Simulation summary

At the DFT-PBEsol level, the band of the O-H stretch of OH bonded to Si (2 modes per cell) at the reacting site before the step O-H* + Si2Cl6 → O-Si(SiCl3)Cl2* + HCl (SiCl3 = trichlorosilyl) on a-SiO2 with 4.1 surface OH sites per nm² (1.5 nm² supercell) (remark: one small patch, and a learned potential made the glass) shows a mean length of the stretching bonds of 0.970 Å.
According to r2SCAN+rVV10, the band of the antisymmetric C-H stretch of CH3 bonded to N (the lower in wavenumber of 2 such; 5 modes per cell) at the reacting site after the step Si-H* + HfCp(NMe2)3 → Si-Hf(C5H5)(NMe2)2* + HNMe2 on H–Si(100)(2×1) with one Si–H bond per dimer atom (1.2 nm² supercell) (remark: the product may have lower forms) has a mean length of the stretching bonds of 1.101 Å and a Cartesian force constant between the bond's two atoms (along the bond) of 27.6 eV/Å².
At the rev-vdW-DF2 level, the band of the symmetric N-C stretch of CH3 bonded to N (mixed with the rock of CH3 bonded to N; one mode per cell) at the reacting site after the step N-H* + SiMe2(NMe2)2 → N-SiMe2(NMe2)* + HNMe2 on β-Si3N4(0001) functionalized with NH2 at 6.0/nm² and NH at 6.0/nm² (1.5 nm² supercell) (remark: the product may have lower forms) shows a mean length of the stretching bonds of 1.457 Å.